First-principles data

When gaseous SiH(SH) (name: hydrido(sulfanyl)silicon) is calculated with B2GP-PLYP-D3(BJ)//ωB97X-D3(BJ) (remark: not checked against measurements), the vertical ionization energy is 9.08 eV, the adiabatic ionization energy is 8.69 eV, the vertical electron affinity is 0.56 eV, the adiabatic electron affinity is 0.76 eV and the anion vertical detachment energy is 0.84 eV. We ran CCSD(T)//ωB97X-D3(BJ) on gaseous SiEtCl2 (name: dichloro(ethyl)silicon) (remark: not checked against measurements) and found that its vertical ionization energy is 8.31 eV, its adiabatic ionization energy is 7.15 eV, its vertical electron affinity is 1.33 eV and its anion vertical detachment energy is 2.95 eV. When gaseous Ir(OMe)3 (name: trimethoxoiridium) is calculated with r²SCAN-D4//ωB97X-D3(BJ) (remark: not checked against measurements), the vertical ionization energy is 7.72 eV, the adiabatic ionization energy is 7.43 eV, the vertical electron affinity is 0.23 eV, the adiabatic electron affinity is 0.99 eV and the anion vertical detachment energy is 1.79 eV. When gaseous Hf(NMe2)3(NEtMe) (name: tris(dimethylamido)(ethylmethylamido)hafnium) is calculated with ωB97M-V//ωB97X-D3(BJ) (remark: not checked against measurements), the vertical ionization energy is 7.52 eV and the adiabatic ionization energy is 6.92 eV. When gaseous MoCl4(OEt) (name: tetrachloro(ethoxo)molybdenum) is calculated with PBE0-D3(BJ)//ωB97X-D3(BJ) (remark: not checked against measurements), the vertical ionization energy is 8.77 eV, the vertical electron affinity is 3.00 eV, the adiabatic electron affinity is 3.52 eV and the anion vertical detachment energy is 3.81 eV. When gaseous Co(iPr-amd) (name: (N,N'-diisopropylacetamidinato)cobalt) is calculated with r²SCAN-D4//ωB97X-D3(BJ) (remark: not checked against measurements), the vertical ionization energy is 5.97 eV, the adiabatic ionization energy is 5.73 eV and the vertical electron affinity is 0.55 eV. When gaseous Ru(allyl)I(CO)2 (name: (allyl)dicarbonyliodoruthenium) is calculated with ωB97M-V//ωB97X-D3(BJ) (remark: not checked against measurements), the vertical ionization energy is 7.97 eV, the adiabatic ionization energy is 7.85 eV and the adiabatic electron affinity is 2.07 eV. When gaseous NHF (name: fluorohydridonitrogen) is calculated with r²SCAN-D4//ωB97X-D3(BJ) (remark: not checked against measurements), the vertical ionization energy is 12.13 eV, the vertical electron affinity is 0.25 eV, the adiabatic electron affinity (the anion is in loosely held pieces) is 1.14 eV and the anion vertical detachment energy (the anion is in loosely held pieces) is 3.69 eV. When gaseous SiCl2(PMe3) (name: dichloro(trimethylphosphine)silicon) is calculated with CCSD(T)//ωB97X-D3(BJ) (remark: not checked against measurements), the vertical ionization energy is 7.84 eV, the adiabatic ionization energy is 7.11 eV, the adiabatic electron affinity is 0.17 eV and the anion vertical detachment energy is 2.15 eV. We ran r²SCAN-D4//ωB97X-D3(BJ) on gaseous Pt(CO)4 (name: tetracarbonylplatinum) (remark: not checked against measurements) and found that its vertical ionization energy is 9.34 eV, its adiabatic electron affinity (the anion is in loosely held pieces) is 0.93 eV and its anion vertical detachment energy (the anion is in loosely held pieces) is 1.70 eV. When gaseous Cd(OH) (name: hydroxocadmium) is calculated with B2GP-PLYP-D3(BJ)//ωB97X-D3(BJ) (remark: not checked against measurements), the vertical ionization energy is 8.40 eV, the adiabatic ionization energy is 8.36 eV, the vertical electron affinity is 1.62 eV, the adiabatic electron affinity is 1.76 eV and the anion vertical detachment energy is 1.89 eV. When gaseous SiH(OH) (name: hydrido(hydroxo)silicon) is calculated with ωB97M-V//ωB97X-D3(BJ) (remark: not checked against measurements), the vertical ionization energy is 9.06 eV, the adiabatic ionization energy is 8.71 eV, the vertical electron affinity is 0.08 eV, the adiabatic electron affinity is 0.22 eV and the anion vertical detachment energy is 0.29 eV.